| formula | method | r(Pt···C) of the scissile bond in the transition structure [Å] | magnitude of the imaginary vibrational wavenumber at the saddle point, slab kept rigid [cm-1] | net charge on the adsorbate at the saddle point (Bader partitioning) [e] | change in forward activation energy on including zero-point energy [eV] |
|---|---|---|---|---|---|
| the reaction Pt(CH2)(CH3)2(Cp)* → Pt(CH3)2(Cp)* + CH2* on Pt(111) | rev-vdW-DF2 | 2.27 | 239 | 0.15 | -0.06 |